Co10Ag3Pd [Pm]; DFT (LDA); DOS within ~0.4 eV of EF: 1.051 states/eV per atom; spin polarisation of the electronic states near the Fermi level: -64.76 %; maximum spin magnetic moment on a single atom: 1.694 Bohr magnetons
ordered Sn0.25Ge0.75 [P63mc, hexagonal], neutral native tin interstitial, 32 atoms per supercell; TPSS; DOS within ~0.4 eV of EF: 0.221 states/eV per atom
Sc2AgTiN4 [P-6m2, hexagonal], carbon substitutional on nitrogen (5-fold site), 25% C-doped; DFT (r2SCAN); DOS within ~0.4 eV of EF: 0.326 states/eV per atom
SnSi4C3Ge2 [P3m1, trigonal]; PBE+D3(BJ); DOS within ~0.4 eV of EF: 0.129 states/eV per atom